Calculated properties

According to RPBE//rev-vdW-DF2, *RuCl(CO)3 → *Ru(CO)3 + *Cl over Ru(0001) (remark: this method puts whole depositions too far uphill) has a reaction energy with each species adsorbed separately of -0.20 eV. At the RPBE//rev-vdW-DF2 level, the reaction Mo((CH3)3CN)2Cl2* + AlH2* → Mo((CH3)3CN)2Cl* + AlH2Cl* on Mo(110) (remark: this method puts whole depositions too far uphill) shows a reaction energy with each species adsorbed separately of -0.19 eV. At the rev-vdW-DF2//r2SCAN+rVV10 level, the reaction Ru(tmm)(CO)3 → Ru(tmm)(CO)2* + CO (Ru(tmm)(CO)3 = tricarbonyl(trimethylenemethane)ruthenium) at a full inhibitor layer of 2,2,6,6-tetramethyl-3,5-heptanedione (enol) (bound by Hthd + OH* → C11H19O2* + H2O; 1.4 per nm²), less one molecule per cell, on amorphous SiO2 surface with an OH density of 4.1 nm⁻² (1.45 nm² surface unit cell) (remark: not checked against measurements; one patch of a glass that a learned potential made; the slab has a lower form) shows an adsorbed-product state energy with respect to the isolated reactants of 0.62 eV and an overall energy change of reaction from isolated reactants to isolated products of 0.88 eV.